compound & symmetry & theory & offset of the lowest direct gap above the band gap computed with DD-r²SCANH [eV] \\
\hline
B3O4F & Pca21 & DD-r2SCANH & 0.16 \\